First-principles data

Al2 As1 Ga2 P2 Sb1 (P-4), (2+2) SL
functional: HSE06@PBE
computed band gap: 1.65 eV

MoWGe2Si2 (P4mm), 1 + 1 superlattice
functional: PET-OMAD-S (machine-learned potential)
bulk modulus: 193 GPa

Br3 Cl3 Cs2 Sn1 (R-3m), (2+2) SL
functional: r2SCAN meta-GGA
mass density: 3.904 g cm⁻³
average nearest-neighbor distance ⟨d_NN⟩: 2.795 Å
unit-cell edge length a: 7.617 Å
unit cell dimension c: 37.11 Å
mean nearest-neighbor distance d_NN(Cl): 2.464 Å
mean nearest-neighbor distance d_NN(Br): 2.618 Å

Li4TeSeO6 (P1), 2 + 2 superlattice
functional: DFT-LDA
V/N: 11.3 Å³/atom

Bi2 Te3, freestanding sheet, parallel-stacked bilayer, Te on top of Te
functional: r2SCAN+rVV10
E_vac − E_VBM: 5.49 eV

beta-cristobalite SiO2 (Fd-3m)
functional: GW (G0W0@PBE)
computed band gap: 8.51 eV
experiment: SiO2 (phase not stated): band gap 9.0 eV (300 K)

ordered GaSe0.5S0.5, freestanding sheet, 2L, θ = 180°, Se atop Ga
functional: r2SCAN meta-GGA
remark: doubtful
EA: 4.09 eV

Mo1 Te2, freestanding sheet, 2L, θ = 180°, Te atop Mo
functional: r2SCAN+rVV10
computed band gap: 0.94 eV

Hf1 N4 Nb2 Ti1 (P2/m)
functional: SevenNet-0 (machine-learned potential)
V/N: 10.9 Å³/atom

AgAlSeS (P-4), 2 + 2 superlattice
functional: PET-OMAD-S (machine-learned potential)
ΔE_f: -0.66 eV atom⁻¹

Mo6 Nb1 W1 (Pmmm), (1+1) SL
functional: PET-OMAD-S (machine-learned potential)
bulk modulus: 250 GPa

Al2 Cu1 S4, freestanding sheet, parallel bilayer, S-on-Cu stacking
functional: PBEsol+D3(BJ)
near-Fermi-level density of states (DOS, window half-width ≈ 0.2 eV): 0.315 states/eV per atom
bilayer binding energy: 0.995 J/m²

Fe3 Mn3 Sn2 (P-6m2)
functional: MACE-MPA-0 (machine-learned potential)
V/N: 14.4 Å³/atom

Sb2Se2Te, sheet, two layers, parallel, Se over Se
functional: PBE+D3(BJ)
EA: 4.57 eV

In1 Se1, freestanding sheet, 2L, θ = 180°, Se atop Se
functional: r2SCAN meta-GGA
computed lowest direct bandgap: 1.651 eV

Ag1 Au1 Cu2 (P3m1)
functional: PBE+D3(BJ)+SOC
near-Fermi-level density of states (DOS, window half-width ≈ 0.4 eV): 0.299 states/eV per atom